Computed values

Crystal  Symmetry  Case  Functional  Remark  Result
wurtzite GaN  P63mc  (11-20) surface, 8.0 Å film  PBEsol  -  nearest-neighbor distance averaged over all atoms 1.895 Å; film thickness t from the outermost nuclear positions 6.401 Å; minimum nearest-neighbour distance 1.836 Å
PTaC2(11-20)  R3m, No. 160  9.1 Å thick film  PBEsol  doubtful: the cells may differ in a second way, such as a distortion that only some of them made, so their differences needn't come from the stated change  surface energy γ 1.31 J m⁻²